formula & case & theory & remark & result \\
\hline
amorphous InGaZnO4 & Ga atom (bonded to 4 O; 3.11 Å from the defect) at interstitial H (charge -1; as a hydroxyl; nearest metals Zn at 2.4 Å, Ga at 2.5 Å, Ga at 2.7 Å, Zn at 2.9 Å and Zn at 2.9 Å) & r²SCAN & such values missed their lab check; a learned potential made the glass; it may ionize in a larger cell; metals trap two of the electrons, and in HSE06 such forms are almost never as stable as charge +1 & ⁷¹Ga quadrupolar coupling constant C_Q 39.8 MHz; EFG asymmetry parameter η 0.15 \\
clean (110) facet of W & reaction [CH2O]* + Mo(cht)(CO)3 → [CH2O]Mo(cht)(CO)2* + CO (Mo(cht)(CO)3 = tricarbonyl(cycloheptatriene)molybdenum) at a full inhibitor layer of trimethoxy(propyl)silane (bound by Si(nPr)(OMe)3 → SiC5H13O2* + CH2O* + ½ H2; 2.0 per nm²), 1.48 nm² supercell & r2SCAN+rVV10 & not checked against measurements & ΔE, separated reactants → adsorbed products 1.17 eV \\
the reaction CH3C(CH)(CH3)NH2* → CH3C(C)(CH3)NH2* + H* on Co(0001) & - & harmonic transition-state theory on r2SCAN+rVV10//rev-vdW-DF2 & the same calculation in rev-vdW-DF2 missed its lab check on barriers & 200 °C forward rate constant, log10(k/s⁻¹) 8.8; 300 °C forward rate constant, log10(k/s⁻¹) 9.6; 400 °C forward rate constant, log10(k/s⁻¹) 10.2; log10(k_rev/s⁻¹) at 300 °C, per site at unit coverages 7.8 \\
AlMe2(OiPr) adsorbed on Si(100)-(2×1), with one F on each dimer atom & coverage 0.85 per nm², intact & HSE06-D3//r2SCAN+rVV10 & not checked against measurements; counts from the monomer, though the vapour can be largely dimers; at best metastable, as a reacted form is lower in r2SCAN+rVV10 & adsorption energy, defined as E(adsorbate/surface) − E(surface) − E(free adsorbate) -1.22 eV \\